[GGA-PBEsol] Janus monolayer SnSiSe2 of SnS type with Si–Se in the top sublayer and Sn–Se in the bottom sublayer, relaxed from a polar initial structure (remark: not checked against measurements; another form is lower than the polar one): lattice constant along the armchair direction = 4.307 Å, lattice constant along the zigzag direction = 3.972 Å, thickness between the outermost atomic planes = 2.66 Å, off-centre shift of the cations in the armchair direction = 0.340 Å, in-plane 2D polarization = 328 pC/m, electrostatic potential offset of the upper vacuum from the lower vacuum = -0.780 V